InBiTe2 [C2/m]
functional: MACE-MPA-0 (machine-learned potential)
mean atomic volume: 38.5 Å3/atom

Br4Cl2Li2Re [P-1]
functional: DFT (r2SCAN)
remark: not the ground state; doubtful: it includes the strain energy of another functional's geometry
alloy formation enthalpy from the R-3 parent compounds Li2ReCl6 and Li2ReBr6: 2.865 meV/atom

Co3O5Sr2 [Immm]
functional: DFT (PBEsol)
mean atomic volume: 11.9 Å3/atom

AgHfInZn [P4mm]
functional: DFT (PBEsol)
remark: without LO-TO splitting
highest Γ-point phonon frequency: 183 cm^-1

AsIn6NP4 [R3], (0001) plane strained biaxially by +2%
functional: SevenNet-l3i5+D3(BJ) (machine-learned potential)
remark: without LO-TO splitting
highest Γ-point phonon frequency: 384 cm^-1

Ge5SSe2Te2 [R3m], (0001) plane strained biaxially by +2%
functional: PET-OMat-S (machine-learned potential)
min. optical phonon freq. at Γ (imag. as negative): 28.13 cm^-1

AgGaZr [Amm2]
functional: DFT (PBEsol)
formation energy per atom: -0.39 eV/atom

silver tetrathiotungstate [I-42m], +3% uniaxial strain parallel to [100]
functional: r2SCAN+rVV10
calculated VBM–CBM gap: 1.35 eV

Zr2RuSi2 [P4/mbm]
functional: hybrid DFT (HSE06)
density of states N(E) averaged over approximately EF ± 0.2 eV: 0.265 states/eV per atom

InY2 [P63/mmc], -1.2% uniaxial strain parallel to [1-100]
functional: vdW-DF3-opt2
calculated VBM–CBM gap: 0.00 eV

LiP3Si2 [Imm2]
functional: r2SCAN+SOC
formation energy per atom: -0.37 eV/atom

NiYZn4 [R3m]
functional: hybrid DFT (HSE06)
calculated VBM–CBM gap: 0.00 eV

GaGeLaY [Amm2]
functional: hybrid DFT (HSE06)
transverse wave speed cT in a polycrystalline solid: 2.788 km/s
Debye temperature from elastic constants: 312.1 K

CdMg3Zn [Imm2]
functional: hybrid DFT (HSE06)
formation energy per atom: -0.03 eV/atom

Al2CaNi3 [P6/mmm], 4 GPa
functional: DFT-LDA
remark: doubtful
density of states N(E) averaged over approximately EF ± 0.2 eV: 0.376 states/eV per atom

BaV2PdO8 [P-3]
functional: DFT (r2SCAN)
lattice parameter along the a axis: 5.148 Å
lattice parameter c: 7.415 Å
mass per unit volume: 4.622 g cm⁻³
average nearest-neighbor distance: 1.826 Å
shortest V–neighbor distance in the first coordination shell: 1.655 Å
maximum first-shell V–neighbour separation r_max: 1.732 Å

beta-CuPd, (111) plane strained biaxially by -1.5%
functional: DFT (PBEsol)
remark: without LO-TO splitting
highest Γ-point phonon frequency: 241 cm^-1

FrAuS [Cmcm]
functional: PET-MAD-S 1.6+D3(BJ) (machine-learned potential)
remark: doubtful: it relaxed to a cell whose proportions differ from the given one's by over 8%
min. optical phonon freq. at Γ (imag. as negative): 23.78 cm^-1

AlInP2 [Cm]
functional: LAK
remark: doubtful: it includes the strain energy of another functional's geometry
alloy formation enthalpy from the P63mc parent compounds InP and AlP: 27.66 meV/atom

InPSr [P3m1]
functional: DFT (r2SCAN)
formation energy per atom: -0.83 eV/atom

InO4W [Cmmm], (001) plane strained biaxially by +3%
functional: TPSS
mean atomic volume: 12.8 Å3/atom

hexagonal perovskite caesium magnesium chloride
functional: DFT (PBEsol)
min. optical phonon freq. at Γ (imag. as negative): 33.40 cm^-1
orientation-averaged phonon thermal conductivity at room temperature: 1.301 W/(m K)
lattice thermal conductivity perpendicular to the c axis at room temperature: 0.377 W/(m K)
κph ∥ c at room temperature: 3.150 W/(m K)
Tr(κL)/3 at room temperature with zero isotopic mass variance: 1.343 W/(m K)

O8Sr3Ta2 [R-3m]
functional: DFT (r2SCAN)
formation energy per atom: -3.21 eV/atom

Ga3Al3P2Sb4 [P3m1], -0.75% uniaxial strain along [11-20]
functional: DFT-LDA
strain energy: 0.350 meV/atom
σ (uniaxial, tension positive): -0.624 GPa